Simulation summary

Calculations on a neutral selenium vacancy defect (v<sub>Se</sub>) (next to 1 Ca and 5 La) in orthorhombic CaLa<sub>3</sub>Se<sub>4</sub> (Cmmm, no. 65) (32-atom host supercell, chemical potentials taken from the elemental phases) with r2SCAN+D3(BJ)-ATM+SOC (remark: doubtful: it includes the strain energy of another functional's geometry) yield a defect formation enthalpy ΔH<sub>f</sub> of 5.1 eV.